Simulation summary

Compound; Space group; Case; Theory; Remark; E_vac − E_VBM [eV]
Cs3TaO4; I-42m; (100) surface, 15.3 Å film; HSE06; -; 5.46
Sn3S4Se2; -; neutral S-on-Se antisite in a sheet, 36-atom cell; PBEsol; doubtful; 6.32
(001)-oriented InSTe surface; P2₁/c, No. 14; 13.2 Å thick film; HSE12; -; 5.93
(010)-oriented Cu₂Rb₂S₄Zr surface; C2/m, No. 12; 5.7 Å thick film; PBEsol; -; 3.05
(100)-oriented Ag₂GaInSe₂Te₂ surface; C2, No. 5; 9.3 Å thick film; HSE06; doubtful: the cells may differ in a second way, such as a distortion that only some of them made, so their differences needn't come from the stated change; 5.84
(10-10)-oriented Cd₂MgSe₃ surface; P-3m1, No. 164; 3.4 Å thick film; LDA; -; 5.49
Mg2CdS3; Fdd2; (010) surface, 12.1 Å film; r²SCAN; -; 6.60
Ag2SeO4; Fddd; (001) surface, 9.4 Å film; PBEsol; -; 6.29
calcium molybdenum oxide (CaMoO₄); I4₁/amd, No. 141; (110) face, 7.8 Å thick film; HSE06; -; 8.70
(100)-oriented GeLi₂PbSe₄ surface; I-42m, No. 121; 3.4 Å thick film; WC; -; 5.47
At₃Sb; R-3, No. 148; sheet, 1 monolayer; rVV10; -; 5.85
(110)-oriented pyrite-type plumbic oxide surface; -; 7.6 Å thick film; PBEsol; -; 7.00
(010)-oriented La₂MgO₆Zr surface; P2₁/c, No. 14; 8.6 Å thick film; r²SCAN; -; 5.79
(110)-oriented MoN₃Y surface; P2₁/m, No. 11; 8.9 Å thick film; mBEEF; -; 5.68
(100)-oriented As₂KORbSc₂ surface; I4mm, No. 107; 8.7 Å thick film; HSE06; -; 2.12
(100)-oriented Br₂Cl₄Cs₂Te surface; I4/mmm, No. 139; 3.8 Å thick film; PBEsol; -; 6.31